Crystal, Symmetry, System, Method, Remark, Result
oxygen vacancy near the interface of (0001)-oriented GaN with Al2SiO5, -, "0.8 Å into the amorphous Al2SiO5 from interface 1, the Ga face, (0001), of GaN against Al2SiO5, total charge 0, reaction: the O vacancy + H2 → 2 H on its cations", r2SCAN+rVV10, one path at one site in one model; the reactants have a lower arrangement; not checked against measurements, forward barrier 0.38 eV; reaction energy (final less initial state) -0.79 eV
amorphous In-Ga-Zn oxide (In:Ga:Zn = 3:1:1), -, "In atom (neighbours O at 2.02, 2.08, 2.14 and 2.27 Å; nearest metal In at 3.11 Å; 3.53 Å from the defect) at an O vacancy (charge +2; the missing O was bonded to 2 In and 2 Zn; nearest metals In at 2.0 Å, In at 2.2 Å, Zn at 2.6 Å, Zn at 2.9 Å and Zn at 3.1 Å)", r2SCAN, "not checked against measurements; a learned potential made the glass; includes a lasting rearrangement of the glass; without the cell's charged background, about 0.2 eV higher per unit of positive charge; with the core hole its sign may differ", initial-state In 1s binding-energy shift (relative to its element's mean in the defect-free film) 1.10 eV; initial-state In 1s binding-energy shift (relative to the same atom without the defect) 0.67 eV
interstitial F in amorphous Ga-Zn oxide (Ga:Zn = 1:2), -, "at a site where it rests at charge -1 as a fluoride ion, with F bonded to Ga at 1.92 Å, Zn at 2.25 Å, Zn at 2.31 Å, Fermi level at the conduction band minimum, against ½F2", HISS, a learned potential made the glass; not checked against measurements; one site in one model; includes a lasting rearrangement of the glass, formation energy (charge -1) -3.67 eV
gaseous SiI(OMe), -, name: iodo(methoxo)silicon, binary-encounter-Bethe (BEB) theory on G0W0 levels//ωB97X-D3(BJ), not checked against measurements, "electron-impact ionization rate coefficient (Maxwellian electrons, kT = 2 eV) 7e-16 m³/s; electron-impact ionization rate coefficient (Maxwellian electrons, kT = 3 eV) 4.8e-15 m³/s; electron-impact ionization rate coefficient (Maxwellian electrons, kT = 5 eV) 2.6e-14 m³/s; electron-impact ionization rate coefficient (Maxwellian electrons, kT = 10 eV) 1.2e-13 m³/s"
N2H4(ad) → NH2NH(ad) + H(ad) on EtCp/Rh(111) (EtCp precoverage 1.9 × 10¹⁴ cm⁻²), -, 1.57 nm² surface supercell, optB88-vdW//rev-vdW-DF2, the same calculation in rev-vdW-DF2 missed its lab check on clean surfaces' barriers; any barrier to entering the layer is left out, energy of the transition state relative to the gas-phase reactant -0.27 eV
(101) face of α-cristobalite (SiO2) bearing 4.9 single silanols (≡Si–OH) per square nanometre, -, "reaction O-Ti(OEt)3* + H2O → O-Ti(OH)(OEt)2* + EtOH (co-reactant's ligand exchange; following O-H* + Ti(OEt)4 → O-Ti(OEt)3* + EtOH; the grafted Ti is bonded to one O of the surface), 1.63 nm² surface cell", HSE06-D3(BJ)//r2SCAN+rVV10, r2SCAN+rVV10 missed its lab check on barriers, "activation barrier (from the adsorbed state) 0.41 eV; transition-state energy (relative to the separated reactants) -0.27 eV; reverse barrier (from the adsorbed products) 0.27 eV; overall barrier (largest rise from any state to a later one, desorption included) 0.99 eV"
alpha-aluminum(III) oxide, R-3c, "Ga_Al-O_i complex, charge -1, spin 1/2, about C1 symmetry, nucleus: Al with 7 O at 1.86 to 2.15 Å, 1.98 Å from the atom with the most spin, mean of 2 alike", HSE06, this charge is never the stable one, quadrupole coupling eQVzz/h of ²⁷Al 2.23 MHz; field-gradient asymmetry η 0.54; net spin on the atom (in its Voronoi cell) -0.008 electrons; net s spin on the atom (in its PAW sphere) -0.004 electrons; net p spin on the atom (in its PAW sphere) -0.004 electrons
"NH3-assisted Si(NH2)(OH)2-NHSiH3 + H2O reaction (aqueous Si–N cleavage, silicon nitride cluster model)", -, "3 added explicit waters, c(etchant) = 1 mol/L, along the associative path", PBE0-D3(BJ)/SMD//B3LYP-D4, this method missed its lab check; ωB97M-V's Si-N barriers are far below those from measured etch rates, "Gibbs energy barrier at 25 °C (largest rise from the reactants or any minimum reached first) 49.7 kJ/mol; log10 of the Eyring rate per bond in s⁻¹ (25 °C, 1 mol/L of etchant) 4.1"
gaseous PbOCl, -, name: chlorooxolead, binary-encounter-Bethe (BEB) theory on G0W0 levels//ωB97X-D3(BJ), "not checked against measurements; too low, as an outer core shell is left out", electron energy at the peak of the ionization cross section 68 eV
"bare NiSi(010), in the setting Pnma, whose b is the shortest axis", -, "C atom (bonded to 3 H and Al, and to Ni of the surface) of intact adsorbed AlMe2(OiPr), coverage 0.44 per nm²", r2SCAN+rVV10, "the thin slab distorts; the surface is metastable, as it has a lower form; at best metastable, as a reacted form is lower", shortest bond length C-H 1.09 Å; longest bond length C-H 1.10 Å; bond length C-Al 2.02 Å; bond length C-Ni (to the surface) 2.30 Å; height above the adsorbate-free surface's top heavy atom 2.6 Å
tetragonal rutile tin(IV) oxide, -, "Ga_Sn-H_i complex, charge +1, spin 1/2, about C1 symmetry, nucleus: Sn with 6 O at 2.06 to 2.08 Å, 4.67 Å from the atom with the most spin", r2SCAN on HSE06 geometries, -, net spin on the atom (in its Voronoi cell) -0.001 electrons
gas-phase dissociation SbCl2(OiPr) → SbCl(OiPr) + Cl, -, -, ωB97M-V//ωB97X-D3(BJ), not checked against measurements, bond dissociation energy at 0 K 3.56 eV
the reaction CH3N(C)CH2CN(CH)CH3* → CH3N(C)CH2CNCH3* + CH* on Co(0001), -, -, RPBE//rev-vdW-DF2, not checked against measurements, reaction energy (each species adsorbed separately) -0.94 eV
CH3CH(CH3)OH(a) → CH3CH(CH2)OH(a) + H(a) on the Mo(110) surface with a preadsorbed oxygen density of 10.7 atoms/nm², -, 1.12 nm² surface supercell, rev-vdW-DF2, "the layer has a lower arrangement that the search missed; the barrier may be too high, as the path starts above the reactants' lowest state", C-H distance in the transition state (breaking bond) 1.69 Å; magnitude of the transition state's imaginary frequency (rigid slab) 769 cm-1; net Bader charge on the adsorbate in the transition state -0.27 e; zero-point correction to the forward barrier -0.14 eV
wurtzite aluminium nitride, P6_3mc, "Mo_Al, net spin moment: 0 μB for charge +3, 1 μB for charge +2", HISS, such values missed their lab check, emission width at 0 K (electron capture at charge +3) 0.59 eV
monoclinic HfO2, P21/c, "Ba on Hf's site next to Ta on Hf's site, net spin 1 μB at charge 0 and 0 μB at charge -1, in a metastable form at charge -1", HSE06, "one charge is never the lowest (negative U); the host also self-traps holes; such barriers missed their lab check, and real ones can be far lower", Marcus capture barrier (hole capture at charge -1) 0.00 eV
interstitial K in amorphous NbN, -, "relaxed from the largest voids, site-averaged", PBEsol on r2SCAN geometries, the same calculation in r2SCAN missed its lab check; a learned potential made the glass; some hops end in hardly any well; the glass settled further at some sites; single hops understate the barrier to diffusion, barrier of the easiest single hop 3.62 eV; solution energy at the easiest hop's saddle (against bulk K) 5.67 eV
interstitial O near the Al2O3/Ga-terminated GaAs(001) interface, -, "0.5 Å into the GaAs from interface 2, the lower cation-terminated (001) face of GaAs against Al2O3, bonded to 1 As + 1 Ga at charge 0, bonded to 1 Al + 2 Ga at charge -2", HSE06, one site in one model; one charge is only metastable; its depth differs with its charge; this method missed its lab check; includes rebonding, mass-weighted displacement ΔQ between the charge states (0/-1) 14.9 amu^½ Å
H3O⁺-mediated Si–N hydrolysis in the SiN_x cluster model SiF3-NHSi(OH)3 in aqueous acid, -, "3 added explicit waters, c(etchant) = 1 mol/L, along the associative path", ωB97M-V/C-PCM//B3LYP-D4, this method missed its lab check, "Gibbs energy of the third intermediate relative to the separated reactants (adduct, 25 °C) 25.8 kJ/mol; Gibbs energy of the fourth transition state relative to the separated reactants (Si-N breaks, 25 °C) 37.7 kJ/mol; Gibbs energy of the product complex relative to the separated reactants (25 °C) -30.9 kJ/mol"
"H-saturated (2×1) dimer surface of Si(100), one H per dimer atom, after 6.8 nm⁻² of H→F exchange", -, "one impact of a neutral 25 eV Ar atom, vertical incidence, aimed 0.1 Å from the highest Si, line passing 0.59 Å from an F at z = +1.5 Å and 0.10 Å from an Si at z = 0 (z up from the top), slab 0 K, at the projectile's peak force", r2SCAN molecular dynamics, "one trajectory, not a mean", "force on the projectile 26.4 eV/Å; distance from the projectile to the nearest F atom 1.59 Å; depth of the projectile (below the host's highest atom, negative above it) -2.63 Å; kinetic energy of the projectile 11.22 eV"
alpha-gallium mononitride, -, "Cl_i, in the q = +1 charge state", r2SCAN + T-matrix, not checked against measurements; the defect's scattering is probably a little low; a charged defect's resonance can depend on the cell's size, "lowest resonant phonon-scattering frequency (sharp or broad, from the scattering phase shifts) 2.1 THz"
ionization equilibrium [Ba(OH)(H2O)7]⁺ ⇌ H⁺ + [Ba(OH)2(H2O)6] in aqueous media, -, -, PBE0-D3(BJ)/SMD//B3LYP-D4 with no outer waters and a literature proton hydration energy, the same calculation in ωB97M-V/SMD missed its lab check; the method's mean absolute error on like measurements is 4.1 log units, pKa at 25 °C 17.0
pristine palladium (111) substrate, -, "surface Pd atom (bonded to 9 Pd, and to O of the adsorbate; level with the adsorbate-free surface's top heavy atom) beside intact adsorbed acetylacetone (enol), surface coverage 0.95 nm⁻²", PBEsol ΔSCF on r2SCAN+rVV10 geometries, "its lab check passed, but had no case like this", "core-level Pd 3d5/2 binding energy (from the Fermi level, calibrated to one measured line) 335.08 eV; core-level Pd 3d5/2 binding-energy shift (relative to the substrate's own line) 0.00 eV"
"P_Se in freestanding 1L WSe2 (2H phase, biaxial strain ε = −2%)", -, -, rev-vdW-DF2, depends on the cell's size; a carrier spreads over the cell; such values missed their lab check, transition level above valence band (0/-1) 0.43 eV; transition level below conduction band (0/-1) 1.12 eV; transition level relative to the vacuum level (0/-1) -4.81 eV
"interfacial Mg in the Rh(111)/SiO2(0001) coincidence interface (crystalline SiO2, α-quartz structure, O-terminated)", -, "one solute per 0.81 nm² of interface, lattice-matched at 13:4 surface cells with a 13.9° twist, mismatch strain of -1.5% and -1.5% taken up by SiO2", r2SCAN, "this method missed its lab check; an idealized interface, with no sites tried inside the SiO2; a lower, rearranged form isn't counted; the host has moments that may be an artifact; the fracture surfaces are metastable; the bare oxygen-rich face may have a lower form", Rice-Wang change in the work of separation per solute atom (negative if embrittling) (solute on the Rh fracture surface) 2.12 eV; change in the work of separation per area (solute on the Rh fracture surface) 0.42 J/m²
a regular Si-Si bond with added O near the interface of SiO2 on Si(001) (model 2), -, 1.9 Å into the Si from interface 1, HSE06, one site in one model; shallow levels aren't counted, stable charge across the gap of Si 0.00 e
hafnium zirconate, Pc, "La_Hf-Ti_Hf complex, ordered alloy, lowest-energy configuration for each charge state", DD-r2SCAN, the pair may not be bound; the supercell may bias an open shell's anisotropy; not checked against measurements, "lowest principal value of the elastic dipole (positive if it expands the crystal) (charge -3, Fermi level at the valence band top) 17.0 eV; middle principal value of the elastic dipole (positive if it expands the crystal) (charge -3, Fermi level at the valence band top) 27.8 eV; highest principal value of the elastic dipole (positive if it expands the crystal) (charge -3, Fermi level at the valence band top) 38.8 eV"
amorphous In-Zn-O with In:Zn = 2:1, -, "In atom (bonded to 6 O; 3.70 Å from the defect) at an O vacancy (charge +2; the missing O was bonded to 3 In; nearest metals In at 2.3 Å, In at 2.3 Å, In at 2.4 Å, Zn at 3.1 Å and In at 3.6 Å)", r2SCAN, "not checked against measurements; a learned potential made the glass; without the cell's charged background, about 0.2 eV higher per unit of positive charge; with the core hole its sign may differ", initial-state In 1s binding-energy shift (relative to its element's mean in the defect-free film) 0.21 eV; initial-state In 1s binding-energy shift (relative to the same atom without the defect) 0.10 eV
gas-phase dissociative ionization e⁻ + W(vtms)(CO)4 → W(CO)4⁺ + SiMe3(vinyl) + 2 e⁻, -, vtms: vinyltrimethylsilane, B2GP-PLYP-D3(BJ)//ωB97X-D3(BJ), not checked against measurements, thermochemical threshold energy at 0 K 10.55 eV
hexagonal La2O3, P-3m1, "Y on La's site next to interstitial H, charge +1, C1 symmetry, local vibrational mode: the 3rd highest of 3, a bend or wag of H across its bond to O", r2SCAN, -, share of the mode's kinetic energy (on the defect's H) 0.88; share of the mode's kinetic energy (on an O 0.98 Å from the defect's H) 0.04; share of the mode's kinetic energy (on a nearby O) 0.02; angle of the motion from the c axis (for the defect's H) 54 degrees
a single Mg adatom on Pt(100), -, -, r2SCAN+rVV10, this method missed its lab check on metal adatoms, adsorption energy from the free atom (negative if bound) -4.188 eV
"the aqueous conversion of [WCl(OH)4(H2O)]⁻ (octahedral, triplet) to [WOCl(OH)2(H2O)]⁻ (trigonal bipyramidal, singlet)", -, balanced by liquid water, ωB97M-V/SMD//B3LYP-D4 with no outer waters, not checked against measurements, standard Gibbs energy change at 25 °C 37.9 kJ/mol